Calculated properties

hybrid DFT (HSE06) predicts that Fe6Al3InSi6 (P1) has an average distance from In to its 13 nearest neighbors of 2.782 angstrom.